Simulation summary

Formula; Space group; Functional; Remark; Debye temperature derived from elastic moduli [K]
MgZn5Te6; P3m1; PBEsol; -; 211.2
BaSnWO6; P312; HSE06; -; 323.4
SrZnWO5; C2/c; HISS; -; 364.5
SrHfNb2O8; C2/m; CHGNet 0.3.0+D3(BJ) (machine-learned potential); doubtful: it relaxed to a cell whose proportions differ from the given one's by over 8%; 279.6